Simulation summary

According to r²SCAN+rVV10, rhombohedral TlTmSe2 (R-3m) has an electron occupation of the 6s subshell per thallium atom of 1.9, an occupied Tl 6s band center relative to the valence band maximum of -5.07 eV, an electron occupation of the 6p subshell per thallium atom of 0.9, an electron occupation of the 5d subshell per thulium atom of 1.8, an electron occupation of the 4p subshell per selenium atom of 4.6 and an occupied Se 4p band center relative to the valence band maximum of -2.81 eV.
At the r²SCAN level, cubic Rb2UHfO6 (Fm-3m) shows an electron occupation of the 4p subshell per rubidium atom of 5.9, an occupied Rb 4p band center relative to the valence band maximum of -8.38 eV, an electron occupation of the 6d subshell per uranium atom of 1.7, an occupied U 6d band center relative to the valence band maximum of -2.77 eV, an electron occupation of the 5f subshell per uranium atom of 2.4 and an occupied U 5f band center relative to the valence band maximum of -1.75 eV.